We ran r2SCAN+rVV10 on Nb2SeS3 in P3m1 and found that its bulk resistivity times mean free path along the axis where the product is largest is 70.6 ×10⁻¹⁶ Ω m² and its current spin polarization is 28 %.

When Ni$_{2}$HfGe in No. 63 is calculated with r2SCAN meta-GGA, the bulk resistivity times mean free path along the axis where the product is largest is 22.9 ×10⁻¹⁶ Ω m².

When AgPtO$_{3}$ in No. 148 is calculated with r2SCAN meta-GGA, the bulk resistivity times mean free path along the axis where the product is largest is 46.4 ×10⁻¹⁶ Ω m².

When Bi4InSe7 in P-3m1 is calculated with r2SCAN+rVV10, the bulk resistivity times mean free path along the axis where the product is largest is 175 ×10⁻¹⁶ Ω m².

When RhCu$_{8}$ in No. 139 is calculated with r2SCAN meta-GGA, the bulk resistivity times mean free path along the axis where the product is largest is 9.66 ×10⁻¹⁶ Ω m².

When La$_{6}$Sn$_{2}$BiSe$_{3}$ in No. 12 is calculated with r2SCAN+rVV10, the bulk resistivity times mean free path along the axis where the product is largest is 54.9 ×10⁻¹⁶ Ω m².

When La$_{3}$Ga$_{4}$Ge$_{4}$ in No. 71 is calculated with r2SCAN meta-GGA, the bulk resistivity times mean free path along the axis where the product is largest is 22.6 ×10⁻¹⁶ Ω m².

When Zr$_{3}$GeAs$_{2}$ in No. 71 is calculated with r2SCAN meta-GGA, the bulk resistivity times mean free path along the axis where the product is largest is 14.2 ×10⁻¹⁶ Ω m².

We ran r2SCAN meta-GGA on Ba$_{8}$Ag$_{2}$P in No. 12 and found that its bulk resistivity times mean free path along the axis where the product is largest is 136 ×10⁻¹⁶ Ω m².

We ran r2SCAN meta-GGA on chromium mononitride in No. 109 and found that its bulk resistivity times mean free path along the axis where the product is largest is 80.4 ×10⁻¹⁶ Ω m².

When FeCoAl$_{2}$ in No. 139 is calculated with r2SCAN meta-GGA, the bulk resistivity times mean free path along the axis where the product is largest is 21.1 ×10⁻¹⁶ Ω m².

When PrAs in P4/mmm is calculated with r2SCAN+rVV10, the bulk resistivity times mean free path along the axis where the product is largest is 49.3 ×10⁻¹⁶ Ω m².

When Ir$_{2}$Cu$_{2}$Zn$_{3}$ in No. 2 is calculated with r2SCAN meta-GGA, the bulk resistivity times mean free path along the axis where the product is largest is 15.1 ×10⁻¹⁶ Ω m².

We ran r2SCAN meta-GGA on ScPd$_{3}$Ge$_{2}$ in No. 12 and found that its bulk resistivity times mean free path along the axis where the product is largest is 34.0 ×10⁻¹⁶ Ω m².

We ran r2SCAN meta-GGA on Hf$_{6}$ZnAl$_{2}$ in No. 189 and found that its bulk resistivity times mean free path along the axis where the product is largest is 57.1 ×10⁻¹⁶ Ω m².

We ran r2SCAN meta-GGA on BaAuZnSn$_{2}$ in No. 119 and found that its bulk resistivity times mean free path along the axis where the product is largest is 21.1 ×10⁻¹⁶ Ω m².

When AuNb$_{2}$Te$_{4}$ in No. 12 is calculated with r2SCAN+rVV10, the bulk resistivity times mean free path along the axis where the product is largest is 29.0 ×10⁻¹⁶ Ω m².

We ran r2SCAN meta-GGA on ScCo$_{2}$BC in No. 63 and found that its bulk resistivity times mean free path along the axis where the product is largest is 18.4 ×10⁻¹⁶ Ω m².

We ran r2SCAN meta-GGA on Ca$_{2}$MnRh$_{4}$As$_{3}$ in No. 115 and found that its bulk resistivity times mean free path along the axis where the product is largest is 76.7 ×10⁻¹⁶ Ω m².

We ran r2SCAN meta-GGA on Sc$_{2}$AuSi in No. 38 and found that its bulk resistivity times mean free path along the axis where the product is largest is 49.8 ×10⁻¹⁶ Ω m².

We ran r2SCAN meta-GGA on Ca6AuGa5 in Cmmm and found that its bulk resistivity times mean free path along the axis where the product is largest is 16.7 ×10⁻¹⁶ Ω m².

We ran r2SCAN meta-GGA on Sc$_{3}$MoB$_{7}$ in No. 63 and found that its bulk resistivity times mean free path along the axis where the product is largest is 67.3 ×10⁻¹⁶ Ω m².

When BaY$_{3}$(BO$_{3}$)$_{4}$ in No. 155 is calculated with r2SCAN meta-GGA, the bulk resistivity times mean free path along the axis where the product is largest is 99.9 ×10⁻¹⁶ Ω m² and the current spin polarization is -100 %.

We ran r2SCAN meta-GGA on MgPd$_{2}$Ga$_{5}$ in No. 71 and found that its bulk resistivity times mean free path along the axis where the product is largest is 16.8 ×10⁻¹⁶ Ω m².

When Y6AlBi2 in P-62m, no. 189 is calculated with r2SCAN+rVV10, the bulk resistivity times mean free path along the axis where the product is largest is 64.4 ×10⁻¹⁶ Ω m² and the current spin polarization is -5 %.

When In$_{4}$SnTe$_{3}$ in No. 140 is calculated with r2SCAN+rVV10, the bulk resistivity times mean free path along the axis where the product is largest is 177 ×10⁻¹⁶ Ω m².

We ran r2SCAN meta-GGA on WCo$_{6}$Al$_{5}$ in No. 65 and found that its bulk resistivity times mean free path along the axis where the product is largest is 75.9 ×10⁻¹⁶ Ω m².

We ran r2SCAN meta-GGA on Sr2Pd7ZnP3 in I-4m2 and found that its bulk resistivity times mean free path along the axis where the product is largest is 185 ×10⁻¹⁶ Ω m².

When Y$_{2}$Ir$_{2}$Ag in No. 71 is calculated with r2SCAN meta-GGA, the bulk resistivity times mean free path along the axis where the product is largest is 19.6 ×10⁻¹⁶ Ω m².

We ran r2SCAN meta-GGA on Y$_{3}$Au$_{2}$Zn$_{3}$ in No. 63 and found that its bulk resistivity times mean free path along the axis where the product is largest is 25.6 ×10⁻¹⁶ Ω m².

We ran r2SCAN meta-GGA on Sc$_{2}$Pd$_{5}$Si$_{3}$ in No. 36 and found that its bulk resistivity times mean free path along the axis where the product is largest is 83.8 ×10⁻¹⁶ Ω m².

When CaPdZn$_{11}$ in No. 12 is calculated with r2SCAN meta-GGA, the bulk resistivity times mean free path along the axis where the product is largest is 14.1 ×10⁻¹⁶ Ω m².